Simulation summary

SCAN run on Al2O3, (0001) film, about 9 Å thick finished: E_vac − E_VBM = 7.00 eV
PBE+D3 run on Cd4Se3S in P-43m finished: volume = 27.9 Å3/atom
vdW-DF-cx run on baddeleyite-type NbNO in P2_1/c, (0 1 0) face, film thickness 10.0 Å finished: E_vac − E_VBM = 3.05 eV
GGA-PBEsol run on 1T-PtSSe (remark: doubtful) finished: density of electronic states g(E) within roughly 0.2 eV on either side of the Fermi level = 0.167 states/eV per atom
WC run on Cd3ZnS4 in P-43m (remark: doubtful: it includes the strain energy of another functional's geometry) finished: alloy formation enthalpy from the F-43m parent compounds CdS and ZnS = 10.17 meV per atom
GGA-PBE run on WZ aluminum arsenide, (10-10) face, film thickness 6.9 Å (remark: doubtful: it includes the strain energy of another functional's geometry) finished: surface energy per unit area = 0.66 J m⁻²
PBE+D3 run on orthorhombic strontium stannate in Pnma, (0 0 1) face, film thickness 11.6 Å (remark: doubtful: it includes the strain energy of another functional's geometry) finished: surface energy per unit area = 1.33 J m⁻²
LDA run on NiCoGe2 in Pmc2_1, (0 1 0) face, film thickness 11.7 Å finished: WF = 4.47 eV
GGA-PBE run on Lu in P63/mmc finished: lattice parameter a = 3.513 angstrom, length of lattice vector c = 5.462 angstrom, density = 9.956 g/cm^3, average nearest-neighbor distance = 3.402 angstrom, minimum distance between any two atoms = 3.402 angstrom [experimental value: a = 3.5, c = 5.55 Å (hcp, 298 K), density 9.84 g/cm³ (hexagonal, 298 K)]
GGA-PBE run on vacancy-ordered double perovskite cesium hexachloroplumbate(IV) in Fm-3m, (1 1 0) face, film thickness 11.5 Å finished: average nearest-neighbor distance = 2.814 angstrom, geometric slab thickness excluding atomic radii = 11.16 angstrom, minimum distance between any two atoms = 2.541 angstrom
PBE+D3(BJ) run on SnVS2Se2 in Pm, free-standing 2D crystal, 1 layer thick finished: density of electronic states g(E) within roughly 0.2 eV on either side of the Fermi level = 0.460 states/eV per atom
GGA-PBEsol run on zirconium nitride, (10-10)-oriented slab, around 8 angstroms thick, outermost zirconium swapped out for tantalum finished: WF = 3.86 eV